crystal & symmetry & theory & elastic Debye temperature [K] \\
\hline
CrFe₃ & Pmmn & r²SCAN & 652.0 \\
GeHfO₄ & Amm2 & GGA-PBEsol & 215.0 \\